Simulation summary

compound & symmetry & case & theory & result \\
\hline
Nb2MoSi2 & P4/mbm & - & HISS & mean atomic volume 15.0 Å3/atom \\
Pd4Ag3 & - & (101) film, about 8 Å thick ({771} on the underlying cubic axes) & DFT-PBEsol & mean density of states in a window of roughly ±0.2 eV centred on E$_F$ 0.941 states/eV per atom \\